Simulation summary

r2SCAN run on ScHfZnIn in P4mm finished: abs. cross section per particle volume (small sphere in water, 400–700 nm) = 16 μm²/μm³, abs. cross section per particle volume (small sphere in water, 700–1350 nm) = 5.5 μm²/μm³
r2SCAN run on Li₆CdTl₅ in Immm finished: abs. cross section per particle volume (small sphere in water, 400–700 nm) = 9.6 μm²/μm³, abs. cross section per particle volume (small sphere in water, 700–1350 nm) = 1.3 μm²/μm³
r2SCAN run on Sc₃Pd₂CuIn₃ in P6̄2m finished: abs. cross section per particle volume (small sphere in water, 400–700 nm) = 17 μm²/μm³, abs. cross section per particle volume (small sphere in water, 700–1350 nm) = 3.7 μm²/μm³
r2SCAN run on La₂Pd₈As in Amm2 finished: abs. cross section per particle volume (small sphere in water, 400–700 nm) = 17 μm²/μm³, abs. cross section per particle volume (small sphere in water, 700–1350 nm) = 4.6 μm²/μm³
r2SCAN run on NdIrGe in Pnma finished: abs. cross section per particle volume (small sphere in water, 400–700 nm) = 17 μm²/μm³, abs. cross section per particle volume (small sphere in water, 700–1350 nm) = 6.5 μm²/μm³
r2SCAN run on Sr₂InGa₂ in C2/m finished: abs. cross section per particle volume (small sphere in water, 400–700 nm) = 14 μm²/μm³, abs. cross section per particle volume (small sphere in water, 700–1350 nm) = 4.7 μm²/μm³
r2SCAN run on Y₂ScIn₃ in P4/mmm finished: abs. cross section per particle volume (small sphere in water, 400–700 nm) = 15 μm²/μm³, abs. cross section per particle volume (small sphere in water, 700–1350 nm) = 4.0 μm²/μm³
r2SCAN run on SrZn₂Si₂ in I4/mmm finished: abs. cross section per particle volume (small sphere in water, 400–700 nm) = 9.4 μm²/μm³, abs. cross section per particle volume (small sphere in water, 700–1350 nm) = 5.0 μm²/μm³
r2SCAN+rVV10 run on La₄Te₃ in I4̄3d finished: abs. cross section per particle volume (small sphere in water, 400–700 nm) = 32 μm²/μm³, abs. cross section per particle volume (small sphere in water, 700–1350 nm) = 5.7 μm²/μm³
r2SCAN run on ScFeRu₂C in P4/mmm finished: abs. cross section per particle volume (small sphere in water, 400–700 nm) = 9.3 μm²/μm³, abs. cross section per particle volume (small sphere in water, 700–1350 nm) = 4.1 μm²/μm³
r2SCAN+rVV10 run on Ba₂PdCuBi₂ in P6̄m2 finished: abs. cross section per particle volume (small sphere in water, 400–700 nm) = 19 μm²/μm³, abs. cross section per particle volume (small sphere in water, 700–1350 nm) = 7.3 μm²/μm³
r2SCAN+rVV10 run on YbAgBi in P6₃mc finished: abs. cross section per particle volume (small sphere in water, 400–700 nm) = 7.8 μm²/μm³, abs. cross section per particle volume (small sphere in water, 700–1350 nm) = 4.0 μm²/μm³
r2SCAN run on ScAg2 in I4/mmm finished: abs. cross section per particle volume (small sphere in water, 400–700 nm) = 21 μm²/μm³, abs. cross section per particle volume (small sphere in water, 700–1350 nm) = 6.7 μm²/μm³
r2SCAN run on TlV2O6 in C2/m finished: abs. cross section per particle volume (small sphere in water, 400–700 nm) = 6.0 μm²/μm³, abs. cross section per particle volume (small sphere in water, 700–1350 nm) = 7.7 μm²/μm³
r2SCAN+rVV10 run on GaHf4Se8 in R-3m finished: abs. cross section per particle volume (small sphere in water, 400–700 nm) = 11 μm²/μm³, abs. cross section per particle volume (small sphere in water, 700–1350 nm) = 2.4 μm²/μm³
r2SCAN run on Sc4Rh2Cu in R-3m finished: abs. cross section per particle volume (small sphere in water, 400–700 nm) = 19 μm²/μm³, abs. cross section per particle volume (small sphere in water, 700–1350 nm) = 6.2 μm²/μm³